First-principles data

| Crystal | System | Method | Result |
|---|---|---|---|
| the first intermediate in the aqueous cleavage of the Si-O bond of Si(OH)3-OC(O)CH3 (a cluster model of deposited SiO2) by HF | 3 further explicit waters, etchant at 1 mol/L, associative path; at this point: adduct | ωB97M-V/SMD//B3LYP-D4 | Si-O Wiberg bond order (bond to the leaving group) 0.39; intrinsic atomic orbital charge on the central Si 1.92 e; intrinsic atomic orbital charge on the leaving O -0.57 e; Si-F Wiberg bond order (new bond) 0.52 |
| the second transition state in the aqueous cleavage of the Si-O bond of Si-OH at a bridgehead of the cage Si(OSiH2O)3SiH (a cluster model of SiO2) by acid hydrolysis with H3O⁺ | 3 further explicit waters, etchant at 1 mol/L, associative path; at this point: Si-O breaks and H transfer | ωB97M-V/SMD//B3LYP-D4 | Si-O Wiberg bond order (bond to the leaving group) 0.33; intrinsic atomic orbital charge on the central Si 1.89 e; intrinsic atomic orbital charge on the leaving O -0.69 e |
| Int2 (Si(OH)2F-OSi(OH)3 + H3PO4, Si–O cleavage, SiO2 cluster model, aq.) | 1 further explicit water, etchant at 1 mol/L, associative path; at this point: adduct | ωB97M-V/SMD//B3LYP-D4 | Si-O Wiberg bond order (bond to the leaving group) 0.34; intrinsic atomic orbital charge on the central Si 1.95 e; intrinsic atomic orbital charge on the leaving O -0.85 e |
| Int2 (Si(OH)2F-OSiH3 + H3PO4, Si–O cleavage, SiO2 cluster model, aq.) | no further explicit waters, etchant at 1 mol/L, associative path; at this point: adduct | ωB97M-V/SMD//B3LYP-D4 | Si-O Wiberg bond order (bond to the leaving group) 0.30; intrinsic atomic orbital charge on the central Si 1.96 e; intrinsic atomic orbital charge on the leaving O -0.84 e |
| intermediate in the aqueous cleavage of the Si-O bond of Si(OSiH3)3-OSiH3 (a cluster model of SiO2) by HF2⁻ with NH4⁺ | 3 further explicit waters, etchant at 1 mol/L, its parts already together, associative path; at this point: adduct | ωB97M-V/SMD//B3LYP-D4 | Si-O Wiberg bond order (bond to the leaving group) 0.52; intrinsic atomic orbital charge on the central Si 1.88 e; intrinsic atomic orbital charge on the leaving O -1.00 e; Si-F Wiberg bond order (new bond) 0.44 |
| second activated complex formed as H3PO4 splits the silicon–oxygen bond of SiF3-OSiH3 (a cluster mimicking SiO2) in aqueous solution | no further explicit waters, etchant at 1 mol/L, associative path; at this point: H transfer | ωB97M-V/SMD//B3LYP-D4 | Si-O Wiberg bond order (bond to the leaving group) 0.49; intrinsic atomic orbital charge on the central Si 2.04 e; intrinsic atomic orbital charge on the leaving O -0.92 e |
| the transition state in the aqueous cleavage of the Si-O bond of Si(CH2Cl)(CH3)2-OSiH3 (a cluster model of a silylated oxide or low-k film) by H3PO4 | 3 further explicit waters, etchant at 1 mol/L, direct path with no adduct; at this point: Si-O forms, Si-O breaks and 3 H transfers | ωB97M-V/SMD//B3LYP-D4 | Si-O Wiberg bond order (bond to the leaving group) 0.44; intrinsic atomic orbital charge on the central Si 1.49 e; intrinsic atomic orbital charge on the leaving O -0.91 e; Si-O Wiberg bond order (forming bond) 0.31 |